First-principles data

Compound, System, Functional, Remark, NQCC C_Q for ²H [MHz], Electric field gradient asymmetry parameter
amorphous InGaO_x (In/Ga = 1/2), "H atom (neighbours Ga at 1.55 Å (which has 4 O); nearest O at 2.74 and 2.83 Å) at an O vacancy holding one H (charge +1; as H on metal; the missing O was bonded to 2 In and 1 Ga; nearest metals Ga at 1.9 Å, In at 2.7 Å, Ga at 3.0 Å, Ga at 3.2 Å and In at 3.2 Å)", LAK on r²SCAN geometries, "such values missed their lab check, which had only other elements; a learned potential made the glass", 0.080, 0.02
amorphous oxide with a metal composition of In:Ga:Zn = 10:1:1, "H atom (of a hydroxyl; nearest O at 0.970 and 2.13 Å; its O has In at 2.16 Å (which has 6 O), In at 2.22 Å (5 O), In at 2.46 Å (6 O)) at interstitial H (charge +1; as a hydroxyl; nearest metals In at 2.5 Å, In at 2.6 Å, In at 2.6 Å, In at 2.8 Å and In at 3.1 Å)", LAK on r²SCAN geometries, "such values missed their lab check, which had only other elements; a learned potential made the glass; includes a lasting rearrangement of the glass", 0.284, 0.04